First-principles data

## Co2Ga2Sr in #139
r²SCAN results
absorption of a small sphere in water (400 to 700 nm): 20 μm²/μm³
absorption of a small sphere in water (700 to 1350 nm): 4.1 μm²/μm³

## LaIrZn2 in Cmcm
r²SCAN results
absorption of a small sphere in water (400 to 700 nm): 15 μm²/μm³
absorption of a small sphere in water (700 to 1350 nm): 5.4 μm²/μm³

## IrSnY2 in #11
r²SCAN results
absorption of a small sphere in water (400 to 700 nm): 17 μm²/μm³
absorption of a small sphere in water (700 to 1350 nm): 5.7 μm²/μm³

## Au2PdSb4 in #12
r²SCAN results
absorption of a small sphere in water (400 to 700 nm): 13 μm²/μm³
absorption of a small sphere in water (700 to 1350 nm): 3.0 μm²/μm³

## AgFePd4 in #47
r²SCAN results
absorption of a small sphere in water (400 to 700 nm): 16 μm²/μm³
absorption of a small sphere in water (700 to 1350 nm): 3.8 μm²/μm³

## AlIr4Si3Y2 in #115
r²SCAN results
absorption of a small sphere in water (400 to 700 nm): 17 μm²/μm³
absorption of a small sphere in water (700 to 1350 nm): 6.4 μm²/μm³

## Ga6In5Sn in #12
r²SCAN results
absorption of a small sphere in water (400 to 700 nm): 3.3 μm²/μm³
absorption of a small sphere in water (700 to 1350 nm): 1.0 μm²/μm³

## Mo2Ti6Zr in #164
r²SCAN results
absorption of a small sphere in water (400 to 700 nm): 14 μm²/μm³
absorption of a small sphere in water (700 to 1350 nm): 3.8 μm²/μm³

## Ir5PdZr6 in #10
r²SCAN results
absorption of a small sphere in water (400 to 700 nm): 17 μm²/μm³
absorption of a small sphere in water (700 to 1350 nm): 4.9 μm²/μm³

## SrLa2YIr in P4/mmm
r²SCAN results
absorption of a small sphere in water (400 to 700 nm): 22 μm²/μm³
absorption of a small sphere in water (700 to 1350 nm): 7.5 μm²/μm³

## SrAg2 in P6/mmm
r²SCAN results
absorption of a small sphere in water (400 to 700 nm): 30 μm²/μm³
absorption of a small sphere in water (700 to 1350 nm): 9.1 μm²/μm³

## Ga2WZr6 in #189
r²SCAN results
absorption of a small sphere in water (400 to 700 nm): 15 μm²/μm³
absorption of a small sphere in water (700 to 1350 nm): 4.8 μm²/μm³